Simulation summary

| crystal | space group | case | functional | remark | result |
|---|---|---|---|---|---|
| tetragonal Ge3RhSr | No. 107 | at 5 GPa | HSE12 | - | lowest zone-centre optic mode frequency (negative when imaginary) 109.2 cm-1 |
| c-boron nitride | - | +3.6% [001] uniaxial strain, lateral dimensions fixed | PBEsol | - | lowest zone-centre optic mode frequency (negative when imaginary) 988.2 cm-1 |
| trigonal CdSe3Te3Zn5 | No. 156 | - | r²SCAN | - | lowest zone-centre optic mode frequency (negative when imaginary) 24.01 cm-1; lattice thermal conductivity at room temperature, averaged over x, y and z 4.581 W/(m·K); lattice thermal conductivity perpendicular to the c axis at room temperature 5.455 W/(m·K); isotopically pure lattice thermal conductivity κ_pure at room temperature, averaged over x, y and z 4.717 W/(m·K) |
| TiV2N | P4/nmm | - | HSE06 | - | lowest zone-centre optic mode frequency (negative when imaginary) 73.80 cm-1 |
| orthorhombic B3NP2 | No. 44 | - | PET-MAD-S 1.6 (machine-learned potential) | - | lowest zone-centre optic mode frequency (negative when imaginary) 313.6 cm-1 |
| rhombohedral Al3InP2Sb2 | No. 160 | +0.5% (0001) biaxial strain | PET-OMat-S (machine-learned potential) | - | lowest zone-centre optic mode frequency (negative when imaginary) 40.76 cm-1 |
| monoclinic iridium pernitride (IrN2) | No. 14 | uniaxially strained by -2.4% along [010] | SevenNet-l3i5 (machine-learned potential) | - | lowest zone-centre optic mode frequency (negative when imaginary) 114.6 cm-1 |
| orthorhombic GaIn5N6 | No. 21 | - | PET-MAD-S 1.6 (machine-learned potential) | - | lowest zone-centre optic mode frequency (negative when imaginary) 107.4 cm-1; lattice thermal conductivity at room temperature, averaged over x, y and z 61.29 W/(m·K); isotopically pure lattice thermal conductivity κ_pure at room temperature, averaged over x, y and z 62.05 W/(m·K) |
| TiSi2-type titanium digermanide | - | +2% (100) biaxial strain | PET-OMat-S (machine-learned potential) | - | lowest zone-centre optic mode frequency (negative when imaginary) 96.31 cm-1 |
| Ba2Sr2P2O | I4/mmm | - | PBEsol | - | lowest zone-centre optic mode frequency (negative when imaginary) 46.77 cm-1 |
| tetragonal CGe2Si5 | No. 121 | - | r²SCAN | - | lowest zone-centre optic mode frequency (negative when imaginary) 157.9 cm-1 |
| trigonal O6SSiSr | No. 149 | - | BEEF-vdW | - | lowest zone-centre optic mode frequency (negative when imaginary) 130.5 cm-1 |
| Hg4SSeTe2 | R3m | on the lattice of Cd4SSeTe2 | MACE-MPA-0 (machine-learned potential) | - | lowest zone-centre optic mode frequency (negative when imaginary) 20.07 cm-1 |
| rhombohedral IrNaS2 | No. 166 | - | MACE-MPA-0 (machine-learned potential) | - | lowest zone-centre optic mode frequency (negative when imaginary) -65.09 cm-1 |
| monoclinic N3Nb2Ti | No. 8 | - | PBEsol | - | lowest zone-centre optic mode frequency (negative when imaginary) 224.9 cm-1; electron-phonon coupling constant λ 0.271; 300 K electron mean free path 5.603 nm |
| tetragonal AgAl3Co2 | No. 123 | - | PBEsol | - | lowest zone-centre optic mode frequency (negative when imaginary) 76.58 cm-1 |
| trigonal Mo2SSe7Ti2 | No. 156 | - | r2SCAN+rVV10 | - | lowest zone-centre optic mode frequency (negative when imaginary) 15.14 cm-1 |
| orthorhombic Ag3AuCa4Sb4 | No. 44 | - | SevenNet-l3i5 (machine-learned potential) | - | lowest zone-centre optic mode frequency (negative when imaginary) -49.66 cm-1 |
| SrYZn2Ga2 | P-3m1 | - | PBEsol | - | lowest zone-centre optic mode frequency (negative when imaginary) 83.94 cm-1 |
| La2AlTe | Cmcm | on the lattice of La2InTe | PET-MAD-S 1.6 (machine-learned potential) | - | lowest zone-centre optic mode frequency (negative when imaginary) 35.75 cm-1 |
| tetragonal CuFeO | No. 129 | - | PBEsol | not the ground state; doubtful | lowest zone-centre optic mode frequency (negative when imaginary) 87.99 cm-1 |
| tetragonal CuPdPtTa | No. 119 | - | SevenNet-0 (machine-learned potential) | - | lowest zone-centre optic mode frequency (negative when imaginary) 100.3 cm-1 |
| trigonal SeSnTe | No. 164 | - | rev-vdW-DF2 | - | lowest zone-centre optic mode frequency (negative when imaginary) 35.76 cm-1 |
| LuScTe2BrCl | Pmm2 | -3% biaxial strain in the (001) plane | PET-OMAD-S+D3(BJ) (machine-learned potential) | - | lowest zone-centre optic mode frequency (negative when imaginary) 22.64 cm-1 |
| orthorhombic C4NbZr3 | No. 47 | - | PBEsol | - | lowest zone-centre optic mode frequency (negative when imaginary) 153.5 cm-1; electron-phonon coupling constant λ 0.452; 300 K electron mean free path 7.518 nm |
| rhombohedral BaInPtZn | No. 160 | uniaxially strained by -0.75% along [0001] | PBEsol | - | lowest zone-centre optic mode frequency (negative when imaginary) 62.91 cm-1 |
| trigonal CdCl6KSb | No. 149 | - | PBEsol | - | lowest zone-centre optic mode frequency (negative when imaginary) 29.78 cm-1; direction-averaged optical dielectric constant 3.283; n∞ (orientational average) 1.812; birefringence (ne − no) -0.186 |
| cubic AuInMg2 | No. 225 | - | MACE-MPA-0 (machine-learned potential) | - | lowest zone-centre optic mode frequency (negative when imaginary) 51.57 cm-1 |
| monoclinic Ge2PbSi | No. 12 | +3% [010] uniaxial strain, lateral dimensions fixed | PET-OMat-S (machine-learned potential) | - | lowest zone-centre optic mode frequency (negative when imaginary) 29.61 cm-1 |
| cubic lead diselenide (PbSe2) | No. 205 | -1.2% (111) biaxial strain | HSE06 | - | lowest zone-centre optic mode frequency (negative when imaginary) 14.21 cm-1 |
| orthorhombic Al2BN2P | No. 44 | - | PET-OMat-S (machine-learned potential) | - | lowest zone-centre optic mode frequency (negative when imaginary) 253.2 cm-1 |
| tetragonal MoWZr2 | No. 99 | - | PET-OMat-S (machine-learned potential) | - | lowest zone-centre optic mode frequency (negative when imaginary) 105.3 cm-1 |